mTASK gives MgMoN2 in R-3m a density of states within about 0.2 eV of the Fermi level of 0.275 states/eV per atom and a mean Fermi velocity of 4.846 10⁵ m/s.